crystal; space group; theory; remark; ΔE_mix vs. I4/mmm TiVNi2Si4 and I4/mmm TiVNi2Ge4 [meV atom⁻¹]
TiVNi2Si3Ge; C2/m; DFT (PBEsol); doubtful: the cell and its end members may not have kept one structure; 13.69